[r2SCAN+rVV10] amorphous SiO2 slab with an areal density of 4.1 OH per nm², etch step (*O)3SiF + HCl(g) → (*O)2SiClF + *OH (HCl breaking the Si-O back bond), Si site with initial d(Si–F) = 1.59 Å and d(Si–O) = 1.60, 1.63, 1.63 Å, 1.45 nm² supercell (remark: one patch of a glass that a learned potential made; one site of one small amorphous model; the reference surface relaxed to a lower form; the surface is metastable, as it has a lower form): zero-point correction to the activation barrier from the adsorbed state = 0.02 eV, change in zero-point energy from the separated reactants to the transition state = 0.07 eV, zero-point energy correction to the pre-reaction adsorption energy = 0.05 eV, ZPE correction to the reaction energy (separated reactants → product) = 0.11 eV
[HSE06 on r2SCAN+rVV10 geometries] 180° wall between polar domains on the (31-40) plane of wurtzite GaN, IDB*-type boundary kinked every 3½ cells, advancing by displacement of its kinks, biaxially strained by +3% in the plane normal to the polar axis (remark: not checked against measurements): DW energy = 288.7 mJ/m², domain-wall migration barrier per unit area = 124.1 mJ/m²
[a collision-limit estimate on PBE0-D3(BJ)] the gas-phase reaction Pb(OH)3 → Pb(OH)2 + OH (remark: not checked against measurements): upper limit of log10 k∞ (k∞ in s⁻¹) at 200 °C = 6.2, upper limit of log10 k∞ (k∞ in s⁻¹) at 300 °C = 8.0, upper limit of log10 k∞ (k∞ in s⁻¹) at 400 °C = 9.3
[ωB97X-D3(BJ)] the gas-phase reaction HfI4 + SiH3NHSiH3 → Hf(N(SiH3)2)I3 + HI, second reactant: a molecular model of an imide bridge; surface modeled: silicon nitride (remark: the new group bends back onto the metal, which a surface may not allow): new Hf–N bond length in the first product = 2.00 Å, first-product Mayer bond order for the newly created Hf–N bond = 1.08, first product's Hirshfeld charge on hafnium = 0.49 e
[r2SCAN-D4//ωB97X-D3(BJ)] gaseous Ni(NH2), name: amidonickel (remark: not checked against measurements): IE_v = 7.56 eV, vertical EA = 0.81 eV
[HISS] 4H-CSi in P63mc, defect pair of a fluorine atom occupying a carbon lattice site and a silicon vacancy, Si at the h site, C at the k site, total moment 2 μB for q = +1 and 1 μB for q = 0, metastable geometry for q = 0 (remark: such barriers missed their lab check, and real ones can be far lower): Marcus-theory energy barrier to electron capture, initial charge +1 = 0.81 eV, classical hole-capture energy barrier from the crossing of the configuration-coordinate curves, initial charge 0 = 2.25 eV, Marcus barrier for hole capture in charge state 0 = 1.56 eV
[scalar-relativistic Hartree-Fock] neutral Kr atom interacting with a neutral Ru atom in vacuum, for the lowest-energy unrestricted determinant found (remark: unlike r2SCAN's): N_α − N_β at R = 0.3 Å = 2, N_α − N_β at R = 0.4 Å = 0.00, N_α − N_β at R = 2 Å = 4, N_α − N_β at R = 2.2 Å = 4
[RPBE//rev-vdW-DF2] O2* → 2 O* on C2H5-precovered Ru(10-15) (5.9 C2H5/nm²), supercell area of 1.35 nm² (remark: the layer has a lower arrangement that the search missed; the layer rearranges into a higher form than its reference, and a lower one may exist; the search may have missed a lower arrangement of the layer; any barrier to entering the layer is left out): transition-state energy referenced to the vapor-phase reactant = -0.72 eV
[harmonic transition-state theory on rev-vdW-DF2] Mo(CO)4* dissociation to Mo(CO)3* + CO* on Mo5Si3(110)-Si (remark: this method missed its lab check on barriers): log10 of the forward rate constant in s⁻¹ at 200 °C = 11.5, log10 of the forward rate constant in s⁻¹ at 300 °C = 11.7, log10 of the forward rate constant in s⁻¹ at 400 °C = 11.9, log10 of the reverse rate constant in s⁻¹ at 300 °C, per site at unit coverages = 7.8
[HSE06 on r2SCAN+rVV10 geometries] planar-constrained hexagonal h-Al0.75Sc0.25N doped with Ti on 18.8% of cation sites and charge-balanced by 6.25% cation vacancies, stress-free, Al24Sc12Ti9N48 SQS supercell, one configuration (remark: not checked against measurements): ΔE_VBM with respect to the wurtzite phase (aligned at anion sites) = 0.27 eV, ΔCBM vs. wurtzite, anion alignment = -0.33 eV
[LAK on r2SCAN geometries] a-InGaZnO (In:Ga:Zn = 4:2:3), In atom (neighbours O at 2.04, 2.04, 2.06 and 2.07 Å; nearest metal Ga at 3.26 Å; 4.85 Å from the defect) at an O vacancy (charge +1; the missing O was bonded to 1 In, 1 Ga and 1 Zn; nearest metals Ga at 1.9 Å, Zn at 2.4 Å, In at 2.5 Å, Zn at 2.9 Å and In at 3.5 Å) (remark: not checked against measurements; a learned potential made the glass; it may ionize in a larger cell; the isotropic part lacks core polarization; this form is never the stable one in HSE06): a_iso(¹¹⁵In) = 154 MHz, weakest principal hyperfine coupling to the indium-115 nucleus = 152 MHz, intermediate-magnitude principal value of the ¹¹⁵In hyperfine tensor = 152 MHz, principal value of A(¹¹⁵In) with the largest magnitude = 159 MHz
[r2SCAN+rVV10] polar orthorhombic (Pca21) Hf0.5Zr0.5O2, (101) epitaxial film, -2% biaxial strain, alloy modeled by one Hf16Zr16O64 SQS: average effective coordination number of Hf = 6.8, d_mean(Hf), bond length = 2.119 Å, average effective coordination number of Zr = 6.8, d_mean(Zr), bond length = 2.131 Å, average effective coordination number of O = 3.4, d_mean(O), bond length = 2.123 Å